ordered Li₂Si₀.₅Ge₀.₅O₃ in Cm, #8 ([001] axis strained uniaxially by -1.2%) was studied in vdW-DF2, where its calculated smallest direct gap equals 3.979 eV.
Within CHGNet 0.3.0+D3(BJ) (machine-learned potential), LaBiAl₂O₆ in R32, #155 is found to have a volume of 10.9 Å³/atom.
Within HSE06@PBE, LiH₂N in I-4, #82 is found to have a calculated band gap of 4.98 eV.
Within rSCAN, a two-dimensional structure of MnBi₂Te₄ is found to have a largest spin moment on one atom of 4.326 μB.
Within GGA-PBE, CsInSe₃ in P2₁/c, #14 is found to have an electron effective mass of 0.46 m_e.
Within r2SCAN+rVV10, In2Ga3AlSb6 in P3m1 is found to have a volume of 30.6 Å³/atom.
Within GGA-PBEsol, Ti2CdPb in Pmmm (+1.5% biaxial strain in the (001) plane) is found to have a density of states within about 0.2 eV of the Fermi level of 0.840 states/eV per atom, a mean Fermi velocity of 3.128 10⁵ m/s, an energy relative to the unstrained cell of 4.755 meV/atom and a mean in-plane stress, positive in tension of 2.753 GPa.
Within HSE06@PBE, InBN₂ in Pmm2, #25 is found to have a calculated smallest direct gap of 1.378 eV.